r2SCAN+D3(BJ) run on Sn2GeSi [Pm], Sb substituting for Sn (site 4 of 6), 1 in 12 finished: density of electronic states g(E) within roughly 0.4 eV on either side of the Fermi level = 0.164 states/eV per atom
DFT-r2SCAN run on IrPt2 [P-3m1], Fe_Ir, 1 out of 9 finished: density of electronic states g(E) within roughly 0.4 eV on either side of the Fermi level = 1.225 states/eV per atom, spin polarization around the Fermi energy = 2.11 %, total magnetization of the cell = 5.819 μ_B, maximum atom-resolved spin moment = 3.497 μ_B
HSEsol run on Ca2PtNi3 [R-3m], neutral N interstitial, 24-atom cell finished: density of electronic states g(E) within roughly 0.4 eV on either side of the Fermi level = 0.383 states/eV per atom
DFT-PBEsol run on CoPt6In [Pmmm], Fe substituting for Co, 1 in 4 finished: density of electronic states g(E) within roughly 0.4 eV on either side of the Fermi level = 0.926 states/eV per atom, spin polarization around the Fermi energy = 7.72 %, total magnetization of the cell = 0.884 μ_B, maximum atom-resolved spin moment = 3.279 μ_B
DFT-HSE06 run on Na2TcI6 [R-3], Se substituting for I, 1 in 24 (remark: doubtful: the cells may be in different spin or electronic states, so their differences needn't come from the stated change) finished: density of electronic states g(E) within roughly 0.4 eV on either side of the Fermi level = 0.389 states/eV per atom
OFR2 run on Mg4NiZn [Fmmm], Au substituting for Zn, 1 in 4 finished: density of electronic states g(E) within roughly 0.4 eV on either side of the Fermi level = 0.414 states/eV per atom
DFT-r2SCAN run on La4Pt3Pb [Pmm2] finished: density of electronic states g(E) within roughly 0.4 eV on either side of the Fermi level = 0.629 states/eV per atom
DFT-PBEsol run on TiNb3 [P4/mmm] finished: density of electronic states g(E) within roughly 0.4 eV on either side of the Fermi level = 1.520 states/eV per atom
DFT-r2SCAN run on filled β-manganese Mo3Co2N, V_Mo (q = 0), 24-atom simulation cell finished: density of electronic states g(E) within roughly 0.4 eV on either side of the Fermi level = 0.802 states/eV per atom, spin polarization around the Fermi energy = -32.89 %, total magnetization of the cell = 13.09 μ_B, maximum atom-resolved spin moment = 1.792 μ_B
DFT-r2SCAN run on SnGe4 [Cm], In_Sn (site 1 of 2), 1 out of 6 finished: density of electronic states g(E) within roughly 0.4 eV on either side of the Fermi level = 0.133 states/eV per atom
DFT-r2SCAN run on Mg6Pd5Sn [Immm] finished: density of electronic states g(E) within roughly 0.4 eV on either side of the Fermi level = 0.316 states/eV per atom
DFT-PBEsol run on Nb2CrW2 [C2/m] finished: density of electronic states g(E) within roughly 0.4 eV on either side of the Fermi level = 0.616 states/eV per atom, mixing energy relative to Cr3W2 and Nb3W2 in the C2/m structure = 24.07 meV atom⁻¹